First-principles data

## TiSiC2 in R3m, +2% biaxial strain in the (0001) plane
GGA-PBEsol results
ε_zz (z normal to the (0001) plane): -1.103 %

## WC-type molybdenum monophosphide, +1.2% biaxial strain parallel to (0001)
GGA-PBEsol results
ε_zz (z normal to the (0001) plane): -0.733 %